First-principles data

| Crystal | Symmetry | Case | Theory | Remark | Classical activation energy for electron capture at charge +2, from the CC diagram [eV] |
|---|---|---|---|---|---|
| wurtzite GaN | P63mc | Sn on Ga's site next to a vacancy of N, net spin 0 μB at charge +2 and 1 μB at charge +1 | HISS | from an extrapolated curve; such barriers missed their lab check, and real ones can be far lower | 0.04 |